G0W0@ωB97X-D3(BJ)//ωB97X-D3(BJ) predicts that gaseous SiCl2(NEt2) (name: dichloro(diethylamido)silicon) (remark: not checked against measurements) has a binding energy of occupied level 7, counted from the highest, with levels of like energy grouped of 12.5 eV, a binding energy of occupied level 8, counted from the highest, with levels of like energy grouped of 12.8 eV, a binding energy of occupied level 9, counted from the highest, with levels of like energy grouped of 12.8 eV, a binding energy of occupied level 10, counted from the highest, with levels of like energy grouped of 13.0 eV, a binding energy of occupied level 11, counted from the highest, with levels of like energy grouped of 13.4 eV and a binding energy of occupied level 12, counted from the highest, with levels of like energy grouped of 13.4 eV. PBEsol on r2SCAN+rVV10 geometries gives (001)-oriented polar orthorhombic Hf$_{0.5}$Zr$_{0.5}$O$_{2}$ (space group Pca2_1) between short-circuited (110)-oriented molybdenum electrodes (8 cation planes thick, ordered alloy, bcc Mo strained to fit the film, abrupt single-domain model, polarization counted from cubic fluorite, with 1/6 O removed for each outermost cation at its top interface, at the top electrode) (remark: the same calculation in r2SCAN+rVV10 missed its lab check; includes any change in the interface's bonding) an electron barrier change ΔΦ$_{n}$ upon polarization switching (away from the electrode minus toward it) of 0.00 eV. ωB97X-D3(BJ) predicts that the gas-phase ligand exchange Mo((CH3)3CN)2(N(CH3)2)2 + AlH3 → MoH((CH3)3CN)2(N(CH3)2) + AlH2(N(CH3)2) has a ΔS of reaction at 1 bar and 298 K of 13.7 J/(mol K) and a ΔZPE of reaction of 9.2 kJ/mol. r2SCAN+rVV10 predicts that an isolated slab with 8 metal-atom layers built from bulk ferroelectric Pca21 Hf$_{0.5}$Zr$_{0.5}$O$_{2}$ in the (101) orientation (c is the polar axis, cation planes alternate between Hf and Zr, in-plane strain -3% (biaxial), nothing adsorbed) (remark: not checked against measurements; it may have no barrier to the lower form; only metastable) has an average metal–oxygen bond distance for O bonded to 2 cations at the positively poled surface of 2.02 angstrom, a mean Bader charge q$_{B}$ of μ_2-O at the surface on the positive side of the polarization of -1.32 e, an average metal–oxygen bond distance for O bonded to 3 cations at the positively poled surface of 2.15 angstrom and a mean Bader charge q$_{B}$ of μ_3-O at the surface on the positive side of the polarization of -1.31 e. r2SCAN predicts that a free-standing 2.92 nm thick (110) film of PtAl2 (space group Fm-3m) (14 atomic layers, 300 K, current along [1-10], by projection on atomic spheres) has a G$_{surf}$/G$_{total}$ (ballistic, surface states having over 75% of their weight within 5 Å of the surface) of 3 %. harmonic transition-state theory on optB88-vdW//rev-vdW-DF2 predicts that the reaction Si3H8* → SiH3SiH2* + SiH3* on Si-terminated tetragonal WSi2(112) precovered with 14.5 Si per nm² (1.24 nm² cell) (remark: the same calculation in rev-vdW-DF2 missed its lab check on clean surfaces' barriers; the surface itself rearranges; the layer rearranges into a lower form than its reference; an adsorbed state may be short-lived; the search may have missed a lower arrangement of the layer) has a lg(k$_{fwd}$/s⁻¹) at 200 °C of -0.3, a lg(k$_{fwd}$/s⁻¹) at 300 °C of 1.8 and a lg(k$_{fwd}$/s⁻¹) at 400 °C of 3.2. r2SCAN+rVV10 gives SiH$_{2}$Cl$_{2}$ on fluorinated wurtzite ZnO(0001) (5.6 bridging F/nm²) (molecularly adsorbed at 0.92 per nm²) (remark: the slab has an unscreened polarization field; at best metastable, as a reacted form is lower in r2SCAN+rVV10; a bond of the surface opens) an adsorbate net charge from Bader analysis of 0.25 e and a vacuum-level change caused by the adsorbate of 0.24 eV. PBEsol ΔSCF on HSE06+D3(BJ) geometries gives a Mo atom (bonded to 5 S at 2.36 to 2.37 Å; 2.4 Å from the defect's centre; 2.9 Å into the monolayer MoS2 from the other interface) at an S vacancy (charge +1; spin moment 1 μB; 1.5 Å into the monolayer MoS2 from the interface) in a stack of 1L MoS$_{2}$ covered by amorphous SiO$_{2}$ (remark: atoms' shifts narrowly missed their lab check; one small model of the interface; includes a wider rearrangement of the stack; atoms move off their sites; includes a move of the unpaired electrons, which photoemission may not show) a final-state (screening) part of the Mo 3d shift (relative to the mean line inside the monolayer MoS2 without the defect) of -0.19 eV. RPBE-D3(0) on r2SCAN+rVV10 geometries predicts that a single Se atom on free-standing monolayer h-BN with a four-atom hole (one N and its three neighbours) whose 6 edge atoms are each terminated by one H (remark: r2SCAN+rVV10 missed the one such barrier measured; partly strain, at r2SCAN+rVV10's lattice constant) has an energy of the penetration transition state with respect to the isolated atom of 0.79 eV and a TS energy for passing through the layer relative to the pristine-layer adatom of 1.20 eV. HSE06 gives Ca on Zr's site next to Nb on Zr's site in monoclinic ZrO2 (space group P21/c) (in its lowest form at each charge) (remark: the pair may not be bound; the supercell may bias an open shell's anisotropy; not checked against measurements) a formation energy change ΔE$_{form}$ at the VBM for defect charge -3 and a -1.5% hydrostatic change in cell volume of 202 meV, a formation energy change ΔE$_{form}$ at the VBM for defect charge -3 and a +1.5% hydrostatic change in cell volume of -159 meV, a change in defect formation energy at -2% biaxial strain in the (001) plane for charge state -3, with the Fermi level at the VBM of 635 meV, a change in defect formation energy at +2% biaxial strain in the (001) plane for charge state -3, with the Fermi level at the VBM of -501 meV, a formation energy change ΔE$_{form}$ at the VBM for defect charge -3 (uniaxial stress ∥ [100], -1% strain) of 162 meV and a formation energy change ΔE$_{form}$ at the VBM for defect charge -3 (uniaxial stress ∥ [100], +1% strain) of -161 meV. LC-ωPBE-D3(BJ)/SMD//B3LYP-D4 predicts that the aqueous cleavage of the Ti-O bond of TiF3-OTi(OH)3 (a cluster model of TiO2) by F⁻ (3 further explicit waters, etchant at 1 mol/L, a path on which the metal first binds the new group) (remark: this method missed its lab check; includes the metal's uptake of water; the metal may hold too few waters; forms with a further bridge, which can be much lower, were left out) has a Gibbs free energy of the reactant complex relative to the separated reactants at 25 °C of -23.6 kJ/mol, a ΔG$_{TS1}$ referenced to the separate reactants (Ti–F bond making and H transfer, T = 25 °C) of 1.3 kJ/mol and a second-intermediate free energy referenced to the free reactants (bond not yet broken, entering group other than water bonded to the metal, 25 °C) of -41.3 kJ/mol. r2SCAN-D4//ωB97X-D3(BJ) predicts that the homogeneous gas reaction of MoBr$_{4}$ with N$_{2}$O yielding MoOBr$_{4}$ and N$_{2}$ by transfer of an oxygen atom (remark: the same calculation in ωB97M-V missed its lab check on transition metals' reaction enthalpies) has an enthalpy change of the reaction at 298 K of -254.3 kJ/mol. TASK on r2SCAN geometries predicts that InAlP2 (P-4m2) with Ge on 6.25% of the P sites (1.4×10²¹ cm⁻³) (ordered alloy, periodic array of neutral dopants, at the undoped r2SCAN lattice, no spin-orbit coupling) (remark: not checked against measurements; its carriers are neither clearly free nor bound; the valence band edge is ill-defined) has a mean energy of the majority-spin Ge p level in the valence band (above the valence band edge) of -0.44 eV, a bottom of the majority-spin Ge p level in the valence band (above the valence band edge) of -0.78 eV, a top of the majority-spin Ge p level in the valence band (above the valence band edge) of -0.22 eV, a filling of the majority-spin Ge p level in the valence band of 100 % and a share on Ge of the majority-spin Ge p level in the valence band of 28 %. r2SCAN predicts that a Ga$_{Ge}$-N$_{Ge}$ pair in Ge-I (lowest-energy structure taken separately for each charge) has a relaxation volume in charge state 0 of -25.7 Å³, a slope of the defect formation energy versus biaxial strain in the (001) plane (tensile positive) for charge state 0 of 150 meV/%, a strain derivative of the defect formation energy for uniaxial stress along [110] (tensile strain positive), charge state 0, minimum over defect orientations of 73 meV/% and a strain derivative of the defect formation energy for uniaxial stress along [110] (tensile strain positive), charge state 0, maximum over defect orientations of 74 meV/%. optB86b-vdW predicts that a parallel bilayer of GaSe-type AlSe in AbbA BccB stacking (sites lettered from the bottom, anions in capitals) (remark: not checked against measurements) has an energy of the valence band top measured from the vacuum level above of -5.755 eV and a conduction band minimum relative to the top vacuum level of -4.077 eV. RPBE//rev-vdW-DF2 gives decomposition of SiH$_{3}$Cl* to SiH$_{2}$Cl* + H* on Co/Si-terminated CoSi(100) preloaded with 1.9 (Cp)/nm² (1.56 nm² of surface per periodic cell) (remark: the clean surface's value is doubtful; the clean surface's cell may differ in width) a TS energy shift, covered minus clean surface, gas-referenced of 0.07 eV. r2SCAN+rVV10 gives a single S atom adsorbed on Al(100) a d$_{min}$(adatom–Al) at the saddle point of the lowest-energy hopping path of 2.24 angstrom, a height above the topmost atom of the clean surface at the saddle point of the lowest-barrier hop of 1.68 angstrom and a magnitude of the adatom's Hirshfeld magnetic moment (spin only) at the easiest hop's transition state of 0.00 μ_B. r2SCAN ΔSCF on HSE06 geometries gives a Hf atom (bonded to 1 H at 1.97 Å, 5 O at 1.98 to 2.36 Å and 1 Si at 2.79 Å; bonded to the added H; 1.3 Å into the amorphous HfO2 from the interface) at an O vacancy with added H (charge -1; 1.6 Å into the amorphous HfO2 from the interface) in a stack of non-crystalline HfO$_{2}$ layer over a non-crystalline SiO$_{2}$ underlayer (remark: atoms' shifts narrowly missed their lab check; one small model of the interface; includes a wider rearrangement of the stack; atoms move off their sites; the frozen core made Hf's shifts 21% too large in test molecules) a Hf 4f binding energy shift with respect to the same atom without the defect of -0.73 eV. r2SCAN predicts that Si at the Σ7 (321)[-111] symmetric tilt grain boundary in fcc Cu (one solute atom per 0.96 nm²) (remark: only its sign was checked against measurements) has a solute-induced change in the work of separation per solute atom in the Rice-Wang model, lowest-energy site on either fracture surface (negative = embrittling) of -0.02 eV and a Δ(2γ_int), solute at its most stable site on either fracture surface of 0.00 J/m^2. one-shot HSE06 on r2SCAN+rVV10 orbitals and geometries gives a free-standing HfO$_{2}$ slab (parent phase: monoclinic P21/c, orientation: (010), cation layers: 5) (no adsorbates) (remark: not checked against measurements) a specific surface energy (mean of both faces) of 1.44 J/m^2 and an excess energy over the monoclinic bulk crystal (space group P21/c) of 474.1 meV per cation. HSE06//r2SCAN+rVV10 predicts that one V adatom on Cl/Si(100)-(2×1) with Cl–Si–Si–Cl dimers (remark: the same calculation in r2SCAN+rVV10 missed its lab check on barriers; the adatom is metastable, as it's lower once it enters or rearranges the surface; it may sink or react before it hops; may depend on the cell and k-mesh) has an adatom migration barrier for hopping in the most favourable direction of 1.063 eV. ωB97M-V with measured sublimation enthalpies predicts that the reaction Rh(acac)(cod)(g) + 19 H2O(g) → Rh(s) + 8 CO2(g) + 5 CO(g) + 57/2 H2(g) (acac: acetylacetonate, cod: 1,5-cyclooctadiene) (remark: this method missed its lab check) has a reaction enthalpy at 298 K of 12.54 eV. r2SCAN+rVV10 predicts that a 3-atom Bi cluster on θ-TaN(0001) with a full layer of NH in the sites of the next N (most stable structure located, not reacted with the substrate) (remark: this method missed its lab check; the intact adatom is only metastable; the program warned about an electronic state; the slab's magnetism may be an artefact; an idealized termination) has an energy gain per atom on clustering of isolated adatoms (positive if clustering is favourable) of 1.32 eV and a detachment energy of one atom to an isolated adatom of 2.03 eV. r2SCAN gives an O atom (bonded to 1 In and 2 Ga; 3.35 Å from the defect) at interstitial H (charge +1; as a hydroxyl; nearest metals Ga at 2.3 Å, Ga at 2.4 Å, Ga at 2.7 Å, Ga at 2.8 Å and In at 2.9 Å) in non-crystalline In-Ga oxide of metal composition In:Ga = 1:1 (remark: not checked against measurements; a learned potential made the glass; without the cell's charged background, about 0.2 eV higher per unit of positive charge; with the core hole its sign may differ) an initial-state O 1s core-level shift (CLS) from the mean O binding energy in the defect-free film of 0.60 eV and an initial-state O 1s core-level binding energy shift relative to the same atom in the defect-free structure of 0.25 eV. PBEsol predicts that one adsorbed Ag atom on the bare (110) surface of InAs (remark: the same calculation in r2SCAN+rVV10 missed its lab check on metal adatoms) has an E$_{b}$ of the adatom relative to the free atom (negative = bound) of -1.914 eV. r2SCAN gives the point defect Cl$_{i}$ in NbB$_{2}$ (space group P6/mmm) (p(HCl) = p(H$_{2}$) = 1 bar, assuming no compound formation) (remark: not checked against measurements; the real crystal is probably full of vacancies, unlike this ideal one; the small cell strains the interstitial, raising its energy) a log10 of the equilibrium concentration of dissolved Cl in atoms per host atom at 100 °C of -171.4, a log10 of the equilibrium concentration of dissolved Cl in atoms per host atom at 400 °C of -97.5 and a log10 of the equilibrium concentration of dissolved Cl in atoms per host atom at 800 °C of -63.1. r2SCAN+rVV10 gives the reaction O-H* + AlMe2(OiPr) → O-AlMe(OiPr)* + CH4 (first ligand exchange) on hydroxylated (001) surface of anatase TiO$_{2}$, bearing 4.7 terminal OH groups per square nanometre (cell cross-section 1.28 nm² parallel to the surface) a ZPE correction to the activation barrier, relative to the adsorbed state of -0.11 eV, a zero-point vibrational energy (ZPVE) correction to the TS energy, relative to the separated reactants of -0.01 eV, a ZPE correction to the adsorption energy of the unreacted adsorbed state of 0.10 eV and a ΔE$_{ZPE}$ of the overall reaction, from separated reactants to separated products of 0.07 eV. r2SCAN gives ScN (space group Fm-3m) (in tension along [100], other stresses relaxed) (remark: past the first instability in r2SCAN) a strain energy at 20% tensile strain of 244.1 meV per atom, a strain energy at 22.5% tensile strain of 284.3 meV per atom and a strain energy at 25% tensile strain of 323.7 meV per atom. PBEsol on rescaled r2SCAN geometries predicts that an additional N atom in a-Ta$_{50}$N$_{32}$O$_{18}$ (energetically most favourable site in one cell, with tantalum neighbours 2.06, 2.11, 2.14 and 2.20 Å away, ZPVE omitted) (remark: not checked against measurements; a cell of the glass isn't fully settled; a most stable site has a host atom moved to another place, and a lower one may have been missed; a learned potential made the glass) has an absorption energy per atom at the most stable site relative to N$_{2}$ gas of -2.56 eV. r2SCAN+rVV10 gives the ligand transfer F* + SnCl4 → Cl* + SnFCl3, which hands Cl to a top Al atom (originally bonded to 2 O and 2 F) on fluorinated α-Al$_{2}$O$_{3}$ (0001) surface with an F coverage of 10.2 nm⁻² (simulation cell with a 1.37 nm² cross-section parallel to the surface) (remark: this method missed its lab check on barriers; a higher saddle may lie on the way; no saddle was found; the barrier from the intact adsorbed state is unknown; the starting site has a lower form) an activation energy from the initial state of 0.00 eV and a max_(i<j) (E$_{j}$ − E$_{i}$) along the reaction path, including desorption of 1.19 eV. HISS gives a V_O–H complex near the a-Al$_{2}$O$_{3}$/β-Ga$_{2}$O$_{3}$($\bar{2}$01) interface (β-Ga$_{2}$O$_{3}$, d = 3.3 Å from interface 1) (remark: one site in one model; not checked against measurements) an energy released on binding a free H atom, with the defect in charge state +1 both before and after of 3.69 eV and a binding energy (positive if bound) relative to a free H atom (Fermi level at the CBM of β-Ga2O3) of 1.93 eV. r2SCAN+rVV10 on rescaled r2SCAN geometries gives C trapped at a vacancy of Ta in TaB2 (space group P6/mmm) (C next to 3 B, host B displaced off the lattice sites) (remark: not checked against measurements; the real crystal is probably full of vacancies, unlike this ideal one) an interstitial C–vacancy binding energy without zero-point correction (positive = attractive) of 1.03 eV and a C–vacancy binding energy (relative to interstitial C, positive for attraction, with r2SCAN ZPE correction) of 1.04 eV.